Crystal; Case; Method; Remark; Transition-state energy relative to that on the clean surface, both referenced to the gas phase [eV]
the reaction Ru(dmbd)(CO)3* + O* → Ru(CH3C(CH)C(CH2)CH3)(CO)3* + OH* on Ru(0001) precovered with 7.5 O per nm²; 1.59 nm² cell, dmbd: 2,3-dimethylbutadiene; optB88-vdW//rev-vdW-DF2; "the same calculation in rev-vdW-DF2 missed its lab check on clean surfaces' barriers; the clean surface's cell may differ in width"; 1.48